DFT results

- amorphous indium gallium zinc oxide with an atomic ratio of In:Ga:Zn = 10:1:1, O atom (of those within 4 Å) whose 1s level changes most at an O vacancy (charge 0): LAK with a full core hole on r2SCAN geometries (remark: such values missed their lab check; a learned potential made the glass; some sites may ionize in a larger cell; some sites aren't minima in HSE06; some sites include a lasting rearrangement of the glass) onset of the O K-edge absorption (where the cross-section reaches 0.25 Mb, with 1 eV broadening, calibrated to ZnO's measured peak, mean over 26 sites) 531.24 eV, onset of the O K-edge absorption (where the cross-section reaches 0.25 Mb, with 1 eV broadening, calibrated to ZnO's measured peak, lowest of 26 sites) 530.57 eV, onset of the O K-edge absorption (where the cross-section reaches 0.25 Mb, with 1 eV broadening, calibrated to ZnO's measured peak, highest of 26 sites) 532.11 eV, scatter (1σ) of the onset of the O K-edge absorption (over 26 sites) 0.35 eV, onset of the O K-edge absorption (where the cross-section reaches 0.25 Mb, with 1 eV broadening, calibrated to ZnO's measured peak, mean over the 4 sites where it's bonded to 2 In and 1 Ga) 531.48 eV, onset of the O K-edge absorption (where the cross-section reaches 0.25 Mb, with 1 eV broadening, calibrated to ZnO's measured peak, mean over the 6 sites where it's bonded to 3 In) 530.95 eV